Computed values

GaCuF₆ (R3̄) / DFT (r2SCAN) / effective mass of electrons: 21.00 m₀
YTlSe₂ (P6₃/mmc) / r2SCAN+rVV10 / effective mass of electrons: 0.51 m₀
CrZnCsTe₃ (P2₁/m) / r2SCAN+rVV10 / effective mass of electrons: 0.61 m₀
Sn₃Co₂S₃ (R3̄) / DFT (r2SCAN) / effective mass of electrons: 1.80 m₀
SrHfAs₂O₈ (P3̄) / DFT (r2SCAN) / effective mass of electrons: 0.54 m₀
GaInLa₂Se₅ (Cmc2₁) / r2SCAN+rVV10 / effective mass of electrons: 0.36 m₀
PuPb₂KBr₈ (P2/m) / r2SCAN+rVV10 / effective mass of electrons: 6.00 m₀
Ni₂CuK₃F₉ (C2/m) / r2SCAN+U / effective mass of electrons: 4.10 m₀
AlMnYS₄ (Imma) / DFT (r2SCAN) / effective mass of electrons: 0.45 m₀
C12H12ClCuN4O4S4 (P-1) / r2SCAN+rVV10 / effective mass of electrons: 12.00 m₀
HfNF (Pmmn) / r2SCAN+rVV10 / effective mass of electrons: 0.76 m₀
YVO₈Se₂ (Aem2) / DFT (r2SCAN) / effective mass of electrons: 2.90 m₀
RuCoCsCl₆ (C2) / r2SCAN+U+rVV10 / effective mass of electrons: 28.00 m₀
SmMg2H7 (P41212) / DFT (r2SCAN) / effective mass of electrons: 1.20 m₀
C12H10CuN12 (P-1) / r2SCAN+rVV10 / effective mass of electrons: 44.00 m₀
cesium tellurium iodide (Fm3̄m) / r2SCAN+rVV10 / effective mass of electrons: 0.29 m₀